First-principles data

[r²SCAN] Mg3RhCu2 in P4/mmm: volume = 15 Å³ per atom
[r²SCAN+D3(BJ)-ATM] Ca2S3O3 in C2: volume = 17 Å³ per atom
[HISS] NiTeSe in P3m1: volume = 20 Å³ per atom
[r²SCAN+SOC] HgCd2SSe2 in P3m1: volume = 28 Å³ per atom